## La4RuSi in C2/c
r²SCAN results
magnetic moment: 0.08 μ_B/atom

## As1 La5 Se4 in #139
r²SCAN+rVV10 results
volume-specific absorption cross-section σ_abs/V of a small sphere in H₂O (400–700 nm): 20 μm²/μm³
volume-specific absorption cross-section σ_abs/V of a small sphere in H₂O (700–1350 nm): 26 μm²/μm³